Calculated properties

compound, symmetry, system, theory, remark, result, measured
Ag₂HgSiO₄, "Pmn2₁, orthorhombic", -, a fit to the RPA's screening (on r2SCAN's bands), -, screening parameter μ 1.36 Å⁻¹, -
HfSnO₄, "P2/c, monoclinic", "neutral point defect V_O, μ_O at the O-rich limit", HSE, -, defect formation energy 4.63 eV, -
ZnMoO₄, "P2/c, monoclinic", point defect Sn_Zn, the study of a defect in HSE06 (with r2SCAN's lattice and size correction), -, "donor level below the CBM (HSE06) 0.04 eV; min(E_T − E_V, E_C − E_T) for the deepest defect level in HSE06 0.65 eV", -
LiMgPtAl, P4/nmm, elements: metals, r²SCAN, -, E_form of the lowest-energy stoichiometric antisite pair 0.17 eV, -
orthorhombic GeS₂, "Fdd2, orthorhombic", point defect Clᵢ, "the study of a defect (r2SCAN, against HSE06's band edges)", -, mid-gap defect formation energy in the most favourable chemical-potential limit 1.62 eV; interstitial E_f at E_F = E_g/2 (elemental chemical potential) 0.42 eV, -
PrNiBi₂(001), "P4/nmm, tetragonal", non-spin-polarized, r²SCAN, -, surface energy per unit area 0.71 J/m2, -
Ta₁₁V₄, "P4₂/mnm, tetragonal", -, MS2, -, volume per atom 16.7 Å^3/atom, -
Cu₂Te₃, "C2/m, monoclinic", -, optB86b-vdW, -, volume per atom 23.1 Å^3/atom, -
Gd₄C₂I₅, "C2/m, monoclinic", -, r2SCAN+rVV10, -, bulk modulus 36 GPa, -
Pb₁₆AuZr₁₅O₄₈, "P1, triclinic", -, HSE, -, calculated bandgap energy 1.97 eV, -
Ce₃NpO₈, "R3̄m, rhombohedral", -, GGA-PBEsol, -, enthalpy of formation -3.40 eV per atom, -
Heusler ScAg₂In(110), -, -, RPBE, -, RPBE molecular adsorption energy of H₂O -0.66 eV, -
CdZn₂Se₃, "Cmc2₁, orthorhombic", -, r2SCAN+rVV10, -, modulus of elasticity in shear 23 GPa; tensile modulus 61 GPa, -
Sr₆BeSi₆O₁₈, "P1, triclinic", -, r²SCAN, -, enthalpy of formation -3.08 eV per atom, -
RuC₄O₄(100), "Ibam, orthorhombic", -, r2SCAN+rVV10, -, surface energy per unit area 0.10 J/m2, -
Cs₂TeSe₂, "Cmc2₁, orthorhombic", neutral point defect V_Te, r2SCAN+rVV10, -, vacancy-induced Δμ_tot 0.00 μB, -
Th₅C₄F, "C2/m, monoclinic", -, r²SCAN, -, mass density 10.65 g/cm3; energy above the convex hull of competing phases 7 meV atom⁻¹; cohesive energy (E_coh) 7.03 eV per atom; electronic DOS g(E_F) 0.33 per eV per atom, -
TiB₁₂(311), "Fm3̄m, cubic", -, r2SCAN+rVV10, perhaps lowered by a distortion, surface energy per unit area 2.69 J/m2, -
ScNiC₂, "P4/nmm, tetragonal", "neutral point defect V_C, μ_C at the C-rich limit", r²SCAN, -, defect formation energy 1.12 eV, -
Sc7W12TcO48, P1, -, r²SCAN, -, bulk modulus 37 GPa, -
Nb₃B₂, "P4/mbm, tetragonal", -, r²SCAN, -, mass density 7.86 g/cm3; energy above the convex hull of competing phases -33 meV atom⁻¹; cohesive energy (E_coh) 7.03 eV per atom; electronic DOS g(E_F) 0.27 per eV per atom, "density 7.95 g/cm³ (tetragonal, theoretical density)"
VSbO₅, "P2₁2₁2₁, orthorhombic", -, r2SCAN+U, -, mass density 3.93 g/cm3, -
CaPt₂Al₂, "I4/mmm, tetragonal", -, r²SCAN, -, mass density 8.62 g/cm3; energy above the convex hull of competing phases -25 meV atom⁻¹; cohesive energy (E_coh) 5.24 eV per atom; electronic DOS g(E_F) 0.39 per eV per atom, -
La3Mg7Ir4, C2/m, -, GGA-PBEsol, -, total magnetic moment per atom 0.00 μ_B/atom, -